DFT results

Formula; Symmetry; Functional; Density of states within about 0.2 eV of the Fermi energy [states/eV per atom]; Average Fermi velocity [10⁵ m/s]; Polycrystalline shear modulus in the Voigt-Reuss-Hill approximation [GPa]; E_Hill [GPa]; Single-crystal elastic constant C11 [GPa]; Single-crystal elastic constant C12 [GPa]
Li2PdAl; F-43m; DFT (LDA); 0.358; 8.599; 35.62; 93.21; 104.2; 69.64